Computed values

According to r²SCAN, the (10-10) surface of MgLaCu2Ga2 [P-3m1] (11.0 Å film) has an average nearest-neighbor distance ⟨d_NN⟩ of 2.594 Å, a z_max − z_min of the slab's atomic positions of 9.686 Å and a shortest nearest-neighbor distance of 2.369 Å.

According to r2SCAN+D3(BJ), a 2D sheet of tantalum tungsten molybdenum sulfide (Ta₂WMo₂S₁₀) [Cm, no. 8] (1 ML) has an average nearest-neighbor distance ⟨d_NN⟩ of 2.416 Å, a z_max − z_min of the atomic positions of 3.115 Å, a lattice constant a of 3.250 Å and a lattice parameter b of 28.15 Å.

According to r²SCAN, the (100) surface plane of ordered W₀.₇₅Mo₀.₂₅ [I4/mmm, no. 139] (6.7 Å thin film) has an average nearest-neighbor distance ⟨d_NN⟩ of 2.678 Å, a z_max − z_min of the slab's atomic positions of 4.351 Å and a shortest nearest-neighbor distance of 2.665 Å.

At the r²SCAN level, the (110) surface plane of zirconium nickel gallium antimonide (Zr₂Ni₂GaSb) [I4̄2d, no. 122] (10.5 Å thin film) shows an average nearest-neighbor distance ⟨d_NN⟩ of 2.507 Å, a z_max − z_min of the slab's atomic positions of 8.934 Å and a shortest nearest-neighbor distance of 2.460 Å.

At the r²SCAN level, the (110) surface plane of Ti-W compound TiW [Cmme, no. 67] (3.9 Å thin film) shows an average nearest-neighbor distance ⟨d_NN⟩ of 2.502 Å, a z_max − z_min of the slab's atomic positions of 2.287 Å and a shortest nearest-neighbor distance of 2.388 Å.

According to r²SCAN, the (110) surface plane of W-Mo compound W₃Mo₄ [C2/m, no. 12] (4.3 Å thin film) has an average nearest-neighbor distance ⟨d_NN⟩ of 2.479 Å, a z_max − z_min of the slab's atomic positions of 3.207 Å and a shortest nearest-neighbor distance of 2.456 Å.

According to GGA-PBEsol, the (010) surface plane of copper nickel tin antimonide (CuNi₃Sn₂Sb) [Cm, no. 8] (8.0 Å thin film) has an average nearest-neighbor distance ⟨d_NN⟩ of 2.494 Å, a z_max − z_min of the slab's atomic positions of 6.459 Å and a shortest nearest-neighbor distance of 2.414 Å.

According to r²SCAN, the (110) surface of AgCu2 [I4/mmm] (9.6 Å film) has an average nearest-neighbor distance ⟨d_NN⟩ of 2.504 Å, a z_max − z_min of the slab's atomic positions of 7.970 Å and a shortest nearest-neighbor distance of 2.401 Å.

According to r²SCAN, the (112̄0) surface plane of Sr-Ir-Cu-Zn compound SrIrCuZn [R3m, no. 160] (4.3 Å thin film) has an average nearest-neighbor distance ⟨d_NN⟩ of 2.546 Å, a z_max − z_min of the slab's atomic positions of 2.525 Å and a shortest nearest-neighbor distance of 2.422 Å.

At the GGA-PBEsol level, the (010) surface plane of Au-Ag-Sn compound AuAgSn₂ [P2₁/m, no. 11] (4.3 Å thin film) shows an average nearest-neighbor distance ⟨d_NN⟩ of 2.746 Å, a z_max − z_min of the slab's atomic positions of 3.225 Å and a shortest nearest-neighbor distance of 2.728 Å.

According to r²SCAN, the (110) surface plane of Fe-Pt-Pd-Ni compound Fe₅PtPd₃Ni [P4mm, no. 99] (3.7 Å thin film) has an average nearest-neighbor distance ⟨d_NN⟩ of 2.520 Å, a z_max − z_min of the slab's atomic positions of 1.912 Å and a shortest nearest-neighbor distance of 2.351 Å.

According to r²SCAN, the (100) surface plane of Ba-Ni-Ga compound BaNi₃Ga₂ [P1̄, no. 2] (8.2 Å thin film) has an average nearest-neighbor distance ⟨d_NN⟩ of 2.485 Å, a z_max − z_min of the slab's atomic positions of 7.250 Å and a shortest nearest-neighbor distance of 2.314 Å.